{"formula": "W2IrRh", "case": "(110) film, about 8 Å thick, with Cu for the outermost Rh", "xc": "TM", "average DOS within approximately ±0.2 eV of the Fermi level [states/eV per atom]": 0.826}